Compound; Symmetry; Method; AMSET input static dielectric constant ε0; Effective polar phonon frequency in energy units [meV]
AlSiTe; R-3m, #166; phonons at Γ and the response to a field (r2SCAN+rVV10); 9.4; 38